Relaxed structures from a DFT study of the N vacancy at the perfect basal screw dislocation in AlN (P63mc)

They can include metastable forms and reference structures, such as a clean host or a free molecule. Learned potentials proposed many of the starting structures, and made any amorphous part.

The defect in the dipole's cell (Al288N287, charge -3), relaxed in r2SCAN:
575
Lattice="16.2484 -14.9327 1.5532 16.1962 14.9327 -1.5536 0 0 12.4276" pbc="T T T"
N 22.718 7.211 -0.673
Al 10.127 7.758 -0.606
Al 20.936 7.77 -0.469
N 20.926 9.678 -0.451
Al 11.918 10.255 -0.47
N 20.933 4.739 -0.355
Al 11.943 5.281 -0.383
N 11.925 7.173 -0.442
N 17.317 7.194 -0.358
Al 15.525 7.778 -0.358
N 15.519 9.673 -0.37
Al 17.313 10.262 -0.358
N 15.538 4.699 -0.269
Al 17.336 5.294 -0.275
N 17.306 12.16 -0.295
Al 15.508 12.755 -0.283
N 11.928 2.189 -0.15
Al 20.999 2.837 -0.153
N 17.324 2.215 -0.084
Al 15.542 2.8 -0.11
N 15.571 -0.282 0.138
Al 17.367 0.319 0.127
N 20.997 -0.262 0.236
Al 11.963 0.286 0.171
N 3.767 2.195 0.177
Al 28.981 2.825 0.162
N 17.367 -2.77 0.307
Al 15.578 -2.178 0.278
N 11.971 -2.788 0.362
Al 20.99 -2.152 0.412
N 10.202 -0.313 0.359
Al 22.839 0.436 0.351
Al 10.179 -2.204 0.508
Al 24.36 2.65 0.502
Al 7.442 2.775 0.515
N 10.178 -5.261 0.622
Al 22.762 -4.681 0.628
N 22.75 -2.806 0.612
N 7.442 4.669 0.579
Al 25.471 5.165 0.592
N 26.378 -5.287 0.91
Al 6.537 -4.695 0.942
N 23.668 4.801 0.944
N 9.215 7.155 0.934
Al 23.663 7.696 0.877
N 6.517 -2.78 0.965
Al 26.368 -2.172 1.006
Al 9.226 5.262 0.951
N 26.4 -0.311 1.093
N 20.015 7.199 1.105
Al 12.829 7.772 1.119
N 12.827 9.661 1.094
Al 20.018 10.249 1.119
N 28.168 -2.797 1.166
Al 4.725 -2.21 1.172
N 9.176 2.177 1.243
N 12.848 4.686 1.199
Al 20.041 5.294 1.204
N 14.623 7.183 1.196
Al 18.227 7.775 1.187
N 18.216 9.676 1.187
Al 14.614 10.266 1.182
Al 6.478 0.309 1.303
N 18.23 4.713 1.287
Al 14.64 5.287 1.267
N 14.612 12.16 1.255
Al 18.212 12.742 1.265
N 4.713 -0.307 1.368
N 31.76 -0.28 1.409
Al 1.099 0.307 1.447
Al 28.113 0.331 1.356
N 20.011 2.222 1.426
Al 12.843 2.792 1.388
Al 18.244 2.81 1.444
N 14.629 2.203 1.458
N 14.61 -12.713 1.655
Al 18.232 -12.134 1.688
N 12.881 -0.298 1.738
N 18.265 -0.28 1.702
Al 14.663 0.302 1.672
Al 20.075 0.332 1.734
N 28.073 2.239 1.711
N 18.262 -10.237 1.834
Al 14.665 -9.637 1.844
N 14.675 -2.771 1.845
Al 4.679 2.797 1.772
N 12.879 -10.208 1.908
Al 20.052 -9.647 1.925
N 14.681 -7.737 1.913
Al 18.266 -7.157 1.933
N 18.268 -5.265 1.929
Al 14.677 -4.666 1.92
N 20.056 -2.792 1.947
Al 12.877 -2.197 1.889
Al 18.279 -2.174 1.852
Al 9.222 0.261 1.904
N 6.433 2.164 1.933
N 20.057 -7.757 2.019
Al 12.885 -7.14 1.98
N 12.888 -5.246 1.998
Al 20.067 -4.676 1.999
N 23.663 -0.353 2.048
Al 26.259 2.96 2.02
N 9.238 -2.786 2.103
Al 6.508 5.259 2.121
N 9.274 -7.758 2.157
Al 23.67 -7.18 2.236
N 23.674 -5.29 2.207
Al 9.25 -4.705 2.195
Al 23.669 -2.196 2.19
N 26.427 4.847 2.209
Al 25.467 -4.68 2.447
N 7.458 -5.282 2.466
N 25.456 -2.804 2.518
Al 7.454 -2.206 2.504
Al 25.352 0.452 2.548
Al 22.758 5.221 2.509
N 22.72 7.178 2.47
Al 10.128 7.76 2.502
N 10.158 4.671 2.553
Al 20.941 7.759 2.639
Al 11.916 10.265 2.635
N 3.808 -2.781 2.725
Al 29.058 -2.168 2.743
N 7.5 -0.304 2.712
Al 11.943 5.281 2.723
N 11.925 7.173 2.665
N 17.317 7.193 2.749
Al 15.525 7.778 2.748
N 15.52 9.673 2.736
N 20.928 9.671 2.655
Al 17.315 10.261 2.748
Al 10.154 2.787 2.784
N 15.535 4.698 2.837
N 20.929 4.708 2.761
Al 17.334 5.294 2.83
N 17.308 12.159 2.811
Al 15.511 12.753 2.823
N 29.075 -0.274 2.884
N 2.014 -0.291 2.973
Al 3.798 0.302 2.969
Al 30.845 0.315 2.981
N 22.534 2.062 3.032
N 11.928 2.188 2.956
N 17.318 2.213 3.021
Al 15.537 2.8 2.995
Al 20.913 2.794 2.973
N 17.328 -12.728 3.215
Al 15.53 -12.128 3.219
N 15.566 -0.283 3.243
Al 17.361 0.315 3.229
N 20.894 -0.347 3.349
Al 11.963 0.285 3.275
N 3.769 2.194 3.281
Al 29.034 2.824 3.258
N 15.573 -10.229 3.379
Al 17.36 -9.642 3.395
N 17.366 -2.773 3.411
Al 15.577 -2.179 3.383
N 20.96 -10.239 3.477
Al 11.989 -9.594 3.503
N 11.996 -7.699 3.543
N 17.368 -7.747 3.477
Al 15.574 -7.151 3.468
N 15.578 -5.255 3.475
Al 17.372 -4.667 3.473
N 11.971 -2.79 3.47
Al 20.952 -2.209 3.517
N 10.202 -0.314 3.463
Al 22.673 0.294 3.463
Al 20.965 -7.169 3.59
N 20.965 -5.279 3.575
Al 11.967 -4.69 3.56
Al 10.179 -2.206 3.611
N 25.405 2.255 3.587
Al 7.442 2.775 3.622
Al 10.164 -7.194 3.699
N 10.176 -5.267 3.734
Al 22.763 -4.681 3.74
N 22.74 -2.802 3.733
N 7.442 4.668 3.685
Al 25.437 5.323 3.745
N 22.756 -7.779 3.764
N 26.38 -5.286 4.019
Al 6.536 -4.694 4.036
N 9.215 7.155 4.04
Al 23.632 7.764 3.987
N 6.516 -2.78 4.068
Al 26.364 -2.14 4.093
N 23.661 4.715 4.104
Al 9.227 5.262 4.058
N 26.386 -0.267 4.184
Al 23.66 2.79 4.202
N 20.013 7.196 4.214
Al 12.828 7.775 4.223
N 12.826 9.665 4.198
Al 20.019 10.25 4.223
N 28.163 -2.781 4.27
Al 4.725 -2.209 4.277
N 9.177 2.177 4.35
N 12.846 4.686 4.306
Al 20.034 5.292 4.306
N 14.622 7.185 4.302
Al 18.224 7.775 4.293
N 18.218 9.675 4.295
Al 14.616 10.265 4.288
Al 6.478 0.31 4.408
Al 28.132 0.326 4.447
N 18.224 4.713 4.396
Al 14.638 5.288 4.373
N 14.615 12.158 4.361
Al 18.212 12.741 4.373
N 4.713 -0.307 4.475
N 31.767 -0.283 4.515
Al 12.842 2.792 4.495
Al 1.105 0.306 4.553
N 14.627 2.203 4.567
N 19.956 2.208 4.572
Al 18.21 2.811 4.564
N 14.639 -12.718 4.756
Al 18.235 -12.134 4.791
N 12.879 -0.296 4.845
N 18.234 -0.289 4.819
Al 14.661 0.303 4.779
Al 20.027 0.321 4.841
N 28.165 2.23 4.812
N 18.264 -10.236 4.939
Al 4.678 2.797 4.878
N 12.902 -10.212 5.018
Al 14.678 -9.633 4.952
Al 20.053 -9.645 5.031
N 14.681 -7.734 5.023
Al 18.265 -7.157 5.04
N 18.265 -5.266 5.037
Al 14.677 -4.666 5.027
N 14.673 -2.772 4.952
Al 12.877 -2.194 4.994
Al 18.264 -2.18 4.963
Al 9.223 0.261 5.009
N 6.433 2.165 5.039
Al 26.384 2.863 5.03
N 20.057 -7.755 5.127
Al 12.883 -7.139 5.092
N 12.886 -5.246 5.11
Al 20.063 -4.679 5.115
N 20.043 -2.795 5.074
N 23.695 -0.299 5.128
N 9.239 -2.777 5.209
N 26.399 4.754 5.243
Al 6.508 5.258 5.227
N 9.235 -7.704 5.295
Al 23.672 -7.178 5.344
N 23.678 -5.286 5.315
Al 9.251 -4.69 5.297
Al 23.672 -2.172 5.289
Al 25.468 -4.668 5.549
N 7.45 -5.25 5.576
N 25.459 -2.782 5.617
Al 7.452 -2.203 5.609
N 22.72 7.191 5.575
Al 10.127 7.762 5.607
Al 25.433 0.345 5.741
N 10.158 4.672 5.66
Al 22.736 5.271 5.66
Al 20.931 7.768 5.747
Al 11.919 10.259 5.743
N 3.809 -2.781 5.832
Al 29.062 -2.173 5.849
N 7.499 -0.302 5.818
Al 11.942 5.282 5.83
N 11.924 7.175 5.77
N 15.519 9.674 5.843
N 20.929 9.676 5.763
Al 10.153 2.788 5.891
N 15.532 4.7 5.945
N 20.93 4.718 5.868
Al 17.33 5.297 5.939
N 17.315 7.195 5.856
Al 15.523 7.778 5.855
Al 17.314 10.261 5.855
N 17.308 12.159 5.918
Al 15.51 12.752 5.933
N 29.081 -0.282 5.988
N 22.674 2.198 5.992
N 2.014 -0.291 6.082
Al 3.797 0.304 6.076
Al 30.853 0.311 6.086
N 11.929 2.19 6.064
N 17.303 2.213 6.141
Al 15.528 2.802 6.107
Al 20.929 2.806 6.055
N 17.341 -12.729 6.32
Al 15.55 -12.128 6.324
Al 17.347 0.316 6.343
N 15.557 -0.285 6.355
N 20.935 -0.296 6.443
Al 11.963 0.287 6.383
N 3.769 2.195 6.389
Al 29.081 2.821 6.362
N 15.582 -10.229 6.486
Al 17.366 -9.641 6.503
N 17.359 -2.773 6.524
Al 15.571 -2.18 6.493
Al 22.712 0.354 6.543
N 25.429 2.225 6.507
N 20.96 -10.239 6.583
Al 11.978 -9.615 6.59
N 11.974 -7.714 6.649
N 17.37 -7.746 6.586
Al 15.577 -7.149 6.576
N 15.577 -5.254 6.583
Al 17.371 -4.666 6.583
N 11.972 -2.782 6.577
Al 20.963 -2.184 6.62
N 10.202 -0.309 6.57
Al 20.967 -7.169 6.698
N 20.969 -5.278 6.684
Al 11.972 -4.676 6.668
Al 10.179 -2.198 6.717
Al 7.441 2.776 6.729
Al 10.165 -7.144 6.816
N 10.177 -5.241 6.842
Al 22.764 -4.673 6.842
N 22.745 -2.787 6.824
N 7.441 4.67 6.792
Al 25.452 5.312 6.821
N 22.756 -7.781 6.869
N 26.379 -5.28 7.122
Al 6.531 -4.673 7.148
N 9.215 7.157 7.146
Al 23.643 7.779 7.093
N 6.515 -2.767 7.177
Al 26.374 -2.17 7.21
N 23.68 4.723 7.208
Al 9.226 5.263 7.164
N 26.405 -0.295 7.305
N 20.01 7.201 7.318
Al 12.828 7.773 7.331
N 12.827 9.662 7.306
Al 20.016 10.255 7.331
N 28.17 -2.787 7.379
Al 4.722 -2.203 7.385
Al 23.724 2.796 7.375
N 12.846 4.688 7.413
Al 20.027 5.298 7.415
N 14.622 7.185 7.41
Al 18.221 7.778 7.401
N 18.216 9.678 7.402
Al 14.615 10.264 7.397
Al 6.476 0.313 7.516
N 9.176 2.179 7.458
N 18.225 4.712 7.501
Al 14.638 5.289 7.482
N 14.614 12.157 7.47
Al 18.21 12.743 7.481
N 4.711 -0.303 7.583
N 31.764 -0.284 7.627
Al 28.155 0.312 7.557
Al 12.841 2.794 7.605
Al 1.103 0.305 7.662
N 14.626 2.205 7.679
N 19.995 2.218 7.656
Al 18.228 2.81 7.663
N 14.669 -12.722 7.864
Al 18.236 -12.135 7.901
N 18.248 -0.282 7.919
Al 14.661 0.305 7.891
Al 20.042 0.329 7.95
N 28.187 2.215 7.889
N 18.266 -10.237 8.048
N 12.879 -0.293 7.955
Al 4.677 2.797 7.987
Al 26.417 2.844 8.01
N 12.899 -10.212 8.111
Al 14.68 -9.633 8.055
Al 20.054 -9.646 8.138
N 14.68 -7.734 8.127
Al 18.268 -7.154 8.147
N 18.269 -5.261 8.144
Al 14.677 -4.667 8.135
N 14.672 -2.771 8.063
Al 12.877 -2.189 8.104
Al 18.268 -2.176 8.069
Al 9.223 0.264 8.117
N 6.431 2.167 8.146
N 20.058 -7.756 8.233
Al 12.881 -7.145 8.195
N 12.885 -5.25 8.213
Al 20.066 -4.671 8.221
N 20.05 -2.782 8.174
N 23.695 -0.288 8.198
N 9.238 -2.766 8.317
N 26.415 4.736 8.294
Al 6.507 5.259 8.335
N 9.246 -7.712 8.385
Al 23.67 -7.182 8.448
N 23.675 -5.293 8.414
Al 9.251 -4.671 8.407
Al 23.668 -2.17 8.388
N 7.455 -5.242 8.678
Al 25.462 -4.678 8.656
N 25.451 -2.794 8.719
Al 7.451 -2.194 8.719
N 22.718 7.21 8.663
Al 10.126 7.761 8.714
N 10.157 4.673 8.767
Al 22.735 5.299 8.755
N 3.807 -2.777 8.938
N 7.499 -0.296 8.926
Al 25.438 0.329 8.853
Al 11.942 5.282 8.938
N 11.924 7.174 8.878
Al 20.929 7.776 8.853
N 20.927 9.682 8.868
Al 11.919 10.254 8.852
Al 29.061 -2.175 8.965
N 22.669 2.193 9.015
Al 10.152 2.789 8.999
N 20.932 4.73 8.968
Al 17.333 5.295 9.047
N 17.315 7.194 8.963
Al 15.523 7.778 8.963
N 15.519 9.673 8.951
Al 17.313 10.263 8.963
N 17.306 12.16 9.026
Al 15.508 12.754 9.041
N 29.074 -0.284 9.106
N 15.536 4.698 9.052
N 2.012 -0.29 9.192
Al 3.795 0.305 9.185
Al 30.845 0.312 9.2
N 11.927 2.191 9.173
N 17.325 2.215 9.245
Al 15.541 2.8 9.214
Al 20.937 2.821 9.163
N 17.341 -12.73 9.432
Al 15.549 -12.13 9.443
N 25.401 2.213 9.393
N 15.569 -0.282 9.462
N 20.938 -0.29 9.542
Al 11.963 0.289 9.493
Al 17.364 0.317 9.453
N 3.767 2.196 9.498
Al 29.04 2.813 9.485
N 15.582 -10.23 9.591
Al 17.366 -9.641 9.609
N 17.367 -2.768 9.632
Al 15.576 -2.178 9.601
N 20.959 -10.239 9.691
Al 11.988 -9.618 9.694
N 17.37 -7.745 9.691
Al 15.577 -7.148 9.682
N 15.58 -5.253 9.689
Al 17.374 -4.662 9.691
N 11.972 -2.781 9.683
Al 20.968 -2.178 9.727
N 10.201 -0.307 9.679
Al 22.717 0.344 9.651
N 11.978 -7.717 9.754
Al 20.964 -7.169 9.806
N 20.964 -5.28 9.79
Al 11.973 -4.675 9.773
Al 10.18 -2.196 9.828
Al 7.44 2.775 9.836
Al 10.171 -7.144 9.917
N 10.178 -5.241 9.941
Al 22.76 -4.685 9.942
N 22.739 -2.81 9.911
N 7.441 4.669 9.899
Al 25.468 5.317 9.9
N 22.755 -7.78 9.976
N 26.377 -5.282 10.229
Al 23.646 7.773 10.195
Al 6.532 -4.672 10.257
N 6.515 -2.766 10.283
Al 26.365 -2.188 10.316
N 23.68 4.754 10.264
Al 9.226 5.263 10.271
N 9.214 7.156 10.253
N 26.389 -0.327 10.388
Al 23.751 2.822 10.392
N 20.01 7.205 10.422
Al 12.829 7.77 10.439
N 12.827 9.658 10.414
Al 20.017 10.255 10.44
N 28.168 -2.794 10.488
Al 4.722 -2.203 10.492
N 12.847 4.687 10.52
Al 20.033 5.303 10.526
N 14.623 7.183 10.517
Al 18.222 7.779 10.507
N 18.216 9.678 10.508
Al 14.614 10.265 10.504
Al 6.476 0.311 10.624
N 9.175 2.179 10.565
N 18.231 4.713 10.607
Al 14.64 5.287 10.589
N 14.611 12.158 10.577
Al 18.211 12.743 10.588
N 4.711 -0.303 10.689
N 31.759 -0.282 10.737
Al 28.116 0.316 10.675
Al 12.844 2.793 10.711
Al 1.098 0.306 10.771
N 14.629 2.204 10.783
N 20.024 2.228 10.766
Al 18.249 2.81 10.774
N 14.645 -12.722 10.977
Al 18.232 -12.135 11.013
N 18.271 -0.275 11.03
Al 14.664 0.305 10.996
N 28.101 2.215 11.005
N 12.881 -0.295 11.061
Al 20.078 0.339 11.073
Al 4.677 2.797 11.094
Al 26.252 2.811 11.128
N 12.906 -10.22 11.211
N 18.262 -10.237 11.156
Al 14.68 -9.636 11.159
Al 20.052 -9.647 11.246
N 14.682 -7.736 11.231
Al 14.678 -4.666 11.242
N 14.674 -2.771 11.168
Al 12.878 -2.192 11.212
Al 18.279 -2.17 11.178
Al 9.222 0.262 11.227
N 20.056 -7.759 11.34
Al 18.268 -7.153 11.255
Al 12.884 -7.142 11.301
N 18.272 -5.259 11.251
N 12.887 -5.248 11.316
Al 20.071 -4.664 11.33
N 20.063 -2.771 11.286
N 23.641 -0.357 11.257
N 6.432 2.165 11.254
N 9.239 -2.773 11.424
N 26.447 4.764 11.35
Al 6.507 5.258 11.442
N 9.25 -7.707 11.471
N 23.673 -5.29 11.523
Al 9.255 -4.684 11.517
Al 23.651 -2.196 11.487
Al 23.669 -7.18 11.556
N 7.456 -5.245 11.781
Al 25.463 -4.678 11.768
N 25.45 -2.796 11.835
Al 7.452 -2.203 11.828
Al 25.38 0.305 11.937
N 10.158 4.672 11.873
Al 22.756 5.284 11.86
N 3.808 -2.778 12.046
N 7.498 -0.301 12.034
N 22.721 2.231 12.028
Al 29.056 -2.173 12.071
Al 10.153 2.788 12.105
N 29.063 -0.28 12.212
N 2.012 -0.29 12.297
Al 3.796 0.303 12.292
Al 30.831 0.318 12.306
N 17.328 -12.728 12.541
Al 15.53 -12.129 12.553
N 15.573 -10.23 12.703
Al 17.36 -9.642 12.717
N 20.959 -10.24 12.799
Al 11.993 -9.612 12.787
N 17.369 -7.747 12.797
Al 15.575 -7.151 12.789
N 15.579 -5.255 12.795
Al 17.373 -4.663 12.796
N 11.995 -7.708 12.858
Al 20.965 -7.172 12.911
N 20.969 -5.285 12.894
Al 11.969 -4.686 12.88
Al 10.171 -7.182 13.03
N 22.756 -7.781 13.084
